Calculated properties

- MgPd3Au (C2/c, #15): r2SCAN meta-GGA mean interband ε2 from 800 to 2500 nm 33